1. Sn5MgO6 [Pmm2]: MACE-MPA-0+D3(BJ) (machine-learned potential) shear modulus (Hill average) 18.61 GPa, Young's modulus (Hill average) 49.81 GPa, Poisson's ratio (Hill average) 0.339
2. vacancy-ordered double perovskite cesium tin(IV) iodide: PET-OMAD-S (machine-learned potential) shear modulus (Hill average) 6.33 GPa, Young's modulus (Hill average) 15.90 GPa, elastic constant C11 16.37 GPa, elastic constant C12 8.09 GPa, elastic constant C44 8.41 GPa, Poisson's ratio (Hill average) 0.256
3. Ge2SeTe [P21/m]: DFT (LDA) shear modulus (Hill average) 22.47 GPa, Young's modulus (Hill average) 56.46 GPa, Poisson's ratio (Hill average) 0.256
4. Sc5YN6 [P2/m]: PET-MAD-S 1.6+D3(BJ) (machine-learned potential) shear modulus (Hill average) 161.0 GPa, Young's modulus (Hill average) 376.4 GPa, Poisson's ratio (Hill average) 0.169, longitudinal speed of sound in a polycrystal 9.263 km/s, transverse speed of sound in a polycrystal 5.846 km/s, elastic Debye temperature 844.0 K
5. AgInTe2 (silver indium telluride) [P-4m2]: MACE-MPA-0 (machine-learned potential) shear modulus (Hill average) 10.41 GPa, Young's modulus (Hill average) 28.43 GPa, elastic constant C11 52.90 GPa, elastic constant C12 20.21 GPa, elastic constant C13 31.58 GPa, elastic constant C33 46.29 GPa
6. Au4Ag [R-3m]: EAM (force field) shear modulus (Hill average) 29.68 GPa, Young's modulus (Hill average) 83.54 GPa, elastic constant C11 203.7 GPa, elastic constant C12 132.0 GPa, elastic constant C13 118.7 GPa, elastic constant C33 206.7 GPa
7. Cs4HFI2 [Cmmm]: DFT (PBE) shear modulus (Hill average) 4.65 GPa, Young's modulus (Hill average) 11.93 GPa, highest zone-centre vibration of the computed cell 610.4 cm⁻¹
8. Si3GeO8 [C2]: MACE-MPA-0 (machine-learned potential) shear modulus (Hill average) 33.62 GPa, Young's modulus (Hill average) 59.71 GPa, energy of mixing from SiO2 and GeO2 in the P41212 structure 3.986 meV/atom
9. AlInO3 [R32]: SevenNet-0 (machine-learned potential) shear modulus (Hill average) 74.65 GPa, Young's modulus (Hill average) 196.7 GPa, elastic constant C11 305.8 GPa, elastic constant C12 154.1 GPa, elastic constant C13 111.6 GPa, elastic constant C33 261.7 GPa
10. RbCdBr3 (rubidium cadmium bromide) [Pm-3m]: DFT (PBEsol) shear modulus (Hill average) 12.49 GPa, Young's modulus (Hill average) 32.85 GPa, elastic constant C11 54.92 GPa, elastic constant C12 16.86 GPa, elastic constant C44 9.37 GPa, Poisson's ratio (Hill average) 0.315
11. ZnMgSe2 [R-3m]: MACE-MPA-0 (machine-learned potential) shear modulus (Hill average) 31.27 GPa, Young's modulus (Hill average) 81.19 GPa, elastic constant C11 113.2 GPa, elastic constant C12 48.11 GPa, elastic constant C13 40.30 GPa, elastic constant C33 119.3 GPa
12. Bi3LiNa2S6 [C2/m]: PET-OMat-S (machine-learned potential) shear modulus (Hill average) 22.88 GPa, Young's modulus (Hill average) 57.79 GPa, highest zone-centre vibration of the computed cell 249.4 cm⁻¹, Poisson's ratio (Hill average) 0.263, longitudinal speed of sound in a polycrystal 3.728 km/s, transverse speed of sound in a polycrystal 2.115 km/s
13. MgO [F-43m]: DFT (PBE) shear modulus (Hill average) 47.99 GPa, Young's modulus (Hill average) 126.6 GPa, elastic constant C11 144.3 GPa, elastic constant C12 102.2 GPa, elastic constant C44 82.48 GPa [measured: MgO (Fm-3m): shear modulus 131 GPa, Young's modulus 332 GPa (298 K, Irtran 5)]
14. Hf3CN2 [Immm]: PET-OMat-S (machine-learned potential) shear modulus (Hill average) 158.1 GPa, Young's modulus (Hill average) 391.1 GPa, highest zone-centre vibration of the computed cell 601.5 cm⁻¹, energy of mixing from HfN and HfC in the Fm-3m structure -52.74 meV/atom, Poisson's ratio (Hill average) 0.237, longitudinal speed of sound in a polycrystal 5.870 km/s
15. Hg3CdSeSTe2 [Cm]: Stillinger-Weber (force field) shear modulus (Hill average) 18.45 GPa, Young's modulus (Hill average) 49.13 GPa, highest zone-centre vibration of the computed cell 327.1 cm⁻¹, energy of mixing from CdHg3Se2Te2 and CdHg3S2Te2 in the Cmm2 structure 0.479 meV/atom, Poisson's ratio (Hill average) 0.332, longitudinal speed of sound in a polycrystal 3.127 km/s
16. Li3NaH8O4Cl4 [C2/m]: DFT (PBE) shear modulus (Hill average) 12.36 GPa, Young's modulus (Hill average) 31.57 GPa, highest zone-centre vibration of the computed cell 3395 cm⁻¹, energy of mixing from LiH2OCl and NaH2OCl in the Cmcm structure 1.720 meV/atom, Poisson's ratio (Hill average) 0.277, longitudinal speed of sound in a polycrystal 4.817 km/s